Simulation summary

| formula | symmetry | system | method | remark | result |
|---|---|---|---|---|---|
| trigonal BiSb₂Y₃ | P3̄m1, trigonal | - | PET-OMat-S (machine-learned potential) | - | lowest optical phonon at the zone centre (negative if imaginary) 38.26 cm⁻¹ |
| tetragonal Cu₄Pd₅ | I4/mmm, tetragonal | - | DFT-PBEsol | - | lowest optical phonon at the zone centre (negative if imaginary) 110.6 cm⁻¹ |
| KGaSnS4 | I-4 | - | PBEsol+D3(BJ) | - | lowest optical phonon at the zone centre (negative if imaginary) 67.08 cm⁻¹ |
| monoclinic MoNiPd₃ | C2/c, monoclinic | - | EAM (force field) | - | lowest optical phonon at the zone centre (negative if imaginary) -55.38 cm⁻¹ |
| tetragonal IrNi | I4₁/amd, tetragonal | - | HISS | - | lowest optical phonon at the zone centre (negative if imaginary) 145.1 cm⁻¹ |
| hexagonal CaSe₂Y | P6₃/mmc, hexagonal | - | DFT-PBEsol | - | lowest optical phonon at the zone centre (negative if imaginary) 56.30 cm⁻¹ |
| tetragonal Mn₂ScZn₄ | I4/mmm, tetragonal | - | DFT-PBEsol | not the ground state | lowest optical phonon at the zone centre (negative if imaginary) 118.9 cm⁻¹ |
| tetragonal Co₃Mn₄Pd | P4/mmm, tetragonal | - | DFT (LDA) | doubtful: it relaxed to a cell whose proportions differ from the given one's by over 8% | lowest optical phonon at the zone centre (negative if imaginary) 84.92 cm⁻¹ |
| trigonal Cd₃Hg₂S₈Zn₃ | P3m1, trigonal | - | PET-MAD-S 1.6+D3(BJ) (machine-learned potential) | - | lowest optical phonon at the zone centre (negative if imaginary) 15.76 cm⁻¹ |
| Cs2BiSbO4 | C2 | - | DFT-r2SCAN | - | lowest optical phonon at the zone centre (negative if imaginary) 45.53 cm⁻¹; mean electronic relative permittivity 3.519; long-wavelength refractive index (mean over directions) 1.876 |
| tetragonal GeO₄Si | I4₁md, tetragonal | (001) in-plane biaxial strain of +3%, no out-of-plane cell relaxation | DFT-PBEsol | - | lowest optical phonon at the zone centre (negative if imaginary) 187.5 cm⁻¹; mean electronic relative permittivity 4.051; long-wavelength refractive index (mean over directions) 2.013; birefringence (extraordinary less ordinary index) 0.059 |
| Tl3AsSe3 | R3m | +1.5% uniaxial strain along [1-100] | DFT-PBEsol | - | lowest optical phonon at the zone centre (negative if imaginary) 19.35 cm⁻¹ |
| Ba2CaNAs | P4/mmm | - | PET-OMat-S (machine-learned potential) | - | lowest optical phonon at the zone centre (negative if imaginary) -52.57 cm⁻¹ |
| tetragonal Fe₄Hf₃Ti | P4/mmm, tetragonal | - | SevenNet-l3i5 (machine-learned potential) | - | lowest optical phonon at the zone centre (negative if imaginary) 48.47 cm⁻¹ |
| orthorhombic CdF₄Sr | Cmcm, orthorhombic | - | PET-OMat-S (machine-learned potential) | - | lowest optical phonon at the zone centre (negative if imaginary) -86.50 cm⁻¹ |
| orthorhombic Al₄Sb₃Se | Cmmm, orthorhombic | - | MACE-MPA-0 (machine-learned potential) | - | lowest optical phonon at the zone centre (negative if imaginary) -60.06 cm⁻¹ |
| cubic LaMn₂ | Fd3̄m, cubic | - | SevenNet-l3i5 (machine-learned potential) | not the ground state | lowest optical phonon at the zone centre (negative if imaginary) -117.5 cm⁻¹ |
| triclinic Mo₂OsTe₄ | P1̄, triclinic | - | DFT-PBEsol | - | lowest optical phonon at the zone centre (negative if imaginary) 67.88 cm⁻¹ |
| HfTi2Cu | P4/mmm | - | DFT-PBEsol | - | lowest optical phonon at the zone centre (negative if imaginary) 110.1 cm⁻¹ |
| tetragonal Fe₂Mn₅Ni₇ | P4/mmm, tetragonal | - | MEAM (force field) | - | lowest optical phonon at the zone centre (negative if imaginary) 57.25 cm⁻¹ |
| HfPdPb | F-43m | - | MACE-MPA-0 (machine-learned potential) | - | lowest optical phonon at the zone centre (negative if imaginary) 105.2 cm⁻¹ |
| monoclinic ClPSe | P2₁/m, monoclinic | - | vdW-DF2 | - | lowest optical phonon at the zone centre (negative if imaginary) -98.13 cm⁻¹; onset of strong absorption (10 per μm) 1.850 eV; reflectance at 589 nm 40.97 %; refractive index at 589 nm 4.321; extinction coefficient at 589 nm 0.983; refractive index at 193 nm 0.765 |
| tetragonal Bi₂LuY | P4/mmm, tetragonal | lattice parameters set to YUBi₂ values | DFT (LDA) | - | lowest optical phonon at the zone centre (negative if imaginary) 45.53 cm⁻¹ |
| hexagonal BiPTi₂ | P6₃/mmc, hexagonal | - | PET-MAD-S 1.6 (machine-learned potential) | - | lowest optical phonon at the zone centre (negative if imaginary) 73.70 cm⁻¹ |